Calculated properties

r²SCAN predicts that the (061) surface of Fe2AlB2 (Cmmm) has a surface energy of 2.4 J m⁻².